formula, symmetry, theory, theoretical bandgap energy [eV]
Mg2Tl, P-62m, r²SCAN, 0.00